Q: What does r2SCAN shifted to the HSE06 gap give for SrCuF4 (I4/mcm)?
A: The index of refraction at 589 nm for light polarized perpendicular to the c-axis is 1.47 and the refractive index nc at 589 nm is 1.49.